DFT results

compound & space group & method & result \\
\hline
monoclinic Ra$_2$BiTaO$_6$ & #12 & r2SCAN & hole effective mass at 8 degrees from the crystallographic c direction 0.39 m0; effective hole mass along a direction tilted 8° from the normal to the b–c plane 0.40 m0; m$_h$* along b 0.41 m0 \\
tetragonal Mn$_4$Rh$_5$Zn & #123 & r2SCAN & modulus of elasticity in shear 86.8 GPa; E-modulus 225 GPa; Poisson's coefficient ν 0.30; calculated density 9.67 g/cc; bulk modulus 184 GPa; universal elastic anisotropy (A$_U$) 0.33 \\
rhombohedral Ti$_5$CN$_4$ & #166 & r2SCAN & DOS at E$_F$ 0.39 per eV per atom \\
BiHgOS & C2 & r2SCAN & atomic volume 21.6 Å^3/atom \\
triclinic C$_{13}$H$_{10}$CuN$_2$O$_6$ & #2 & HSE06 & theoretical energy gap 3.52 eV \\
orthorhombic Pd$_2$ZrSi & #63 & r2SCAN & ε$_2$ at 3 eV excluding the intraband (Drude) term 13; ε$_2$ at 5 eV excluding the intraband (Drude) term 7.8 \\
rhombohedral K$_4$BeP$_2$ & #166 & r²SCAN+rVV10 & energy spacing of the two uppermost valence bands 0.00 eV \\
hexagonal Ti$_4$SnP$_2$S & #187 & r2SCAN & V$_{zz}$ at the Sn nucleus -23.0 ×10²¹ V/m²; asymmetry parameter of the electric field gradient at Sn 0.00; V$_{zz}$ at the P nucleus 0.61 ×10²¹ V/m²; asymmetry parameter of the electric field gradient at P 0.00; V$_{zz}$ at the S nucleus 0.30 ×10²¹ V/m²; asymmetry parameter of the electric field gradient at S 0.00 \\
monoclinic RhPt$_2$Bi$_4$ & #12 & r2SCAN & B$_0$ 88 GPa \\
monoclinic Ba$_2$AsTe$_4$ & #11 & r²SCAN+rVV10 & V$_{zz}$ at the As nucleus 10.7 ×10²¹ V/m²; asymmetry parameter of the electric field gradient at As 0.75; magnitude of e²qQ/h at the As site 80.4 MHz; highest ν$_{NQR}$(As) 43.8 MHz \\
monoclinic Ca$_2$CrZrO$_6$ & #14 & r²SCAN+U & number of 3d electrons per chromium atom in filled states 3.9; occupied Cr 3d band center relative to the valence band maximum -3.13 eV; number of 4d electrons per zirconium atom in filled states 1.9; occupied Zr 4d band center relative to the valence band maximum -3.58 eV; number of 2p electrons per oxygen atom in filled states 5.1; occupied O 2p band center relative to the valence band maximum -2.62 eV \\
tetragonal CsKCaBr$_4$ & #107 & r²SCAN+rVV10 & number of 5p electrons per cesium atom in filled states 6.0; occupied Cs 5p band center relative to the valence band maximum -6.53 eV; number of 3p electrons per potassium atom in filled states 6.0; occupied K 3p band center relative to the valence band maximum -12.35 eV; number of 4p electrons per bromine atom in filled states 5.8; occupied Br 4p band center relative to the valence band maximum -0.99 eV \\
tetragonal VPdPt$_2$ & #123 & r2SCAN & absolute local spin moment on V including SOC 1.63 Bohr magnetons; absolute local spin moment on Pt including SOC 0.15 Bohr magnetons; total spin moment (SOC included) 1.35 μB per formula unit \\
orthorhombic Sc$_6$Rh$_5$Ag & #71 & r2SCAN & shortest Sc–Rh bond length 2.76 Å; shortest Sc–Ag bond length 2.84 Å \\
hexagonal AuGe & #194 & r2SCAN & optical absorption per unit volume of a small spherical particle in water between 400 and 700 nm 12 μm²/μm³; optical absorption per unit volume of a small spherical particle in water between 700 and 1350 nm 2.8 μm²/μm³ \\
rhombohedral Ca$_3$Mg$_2$Ag$_7$ & #166 & r2SCAN & mean Bader charge on calcium atoms 1.37 e; mean Bader charge on magnesium atoms 1.37 e; mean Bader charge on silver atoms -0.98 e \\
C34H30N4O2 & P-1 & r²SCAN+rVV10 & energy spacing of the two uppermost valence bands 0.05 eV \\
orthorhombic Y$_6$ZnAl$_5$ & #65 & r2SCAN & Re(ε) at 633 nm -1.3; optical dielectric constant (imaginary part, 633 nm) 31 \\
monoclinic KSb$_5$S$_8$ & #7 & r²SCAN+rVV10 & mean Bader charge on potassium atoms 0.84 e; mean Bader charge on antimony atoms 1.25 e; mean Bader charge on sulfur atoms -0.89 e \\
TiAgZn & P4/nmm & r2SCAN & mean Bader atomic volume of titanium 14.9 Å³; mean Bader atomic volume of silver 17.2 Å³; mean Bader atomic volume of zinc 16.3 Å³ \\
triclinic C$_6$H$_9$Br$_2$IN$_2$ & #2 & r²SCAN+rVV10 & electron effective mass for density of states calculations 8.8 m0; effective conduction band density of states (300 K) 6.5e+20 per cm³; gap to the next-higher conduction band 0.33 eV; hole mass 6.7 m0; valence-band density-of-states effective mass 9.6 m0; VB effective density of states at 300 K 7.5e+20 per cm³ \\
Rb2LiVSe4 & Fddd & r²SCAN+rVV10 & mean Bader atomic volume of rubidium 29.0 Å³; mean Bader atomic volume of lithium 3.6 Å³; mean Bader atomic volume of vanadium 10.7 Å³; mean Bader atomic volume of selenium 41.9 Å³ \\
tetragonal Sc$_2$Ni$_2$Rh$_4$P & #139 & r2SCAN & modulus of elasticity in shear 48.3 GPa; E-modulus 134 GPa; Poisson's coefficient ν 0.38; calculated density 8.32 g/cc; bulk modulus 189 GPa; universal elastic anisotropy (A$_U$) 0.50 \\
CaGa4S7 & Pmn21 & r2SCAN & B$_0$ 23 GPa \\